SnKFI2 (space group No. 11) | MS-PBEl (remark: doubtful) | conduction-band effective mass 0.82 m_e